Simulation summary

1T-SiTe2 (space group P-3m1), -2% uniaxial strain along [11-20] | HSE06+D3(BJ) | volume per atom 25.2 Å^3/atom
BaSrFe2Rh2P4 (space group C222) | optPBE-vdW | volume per atom 18.6 Å^3/atom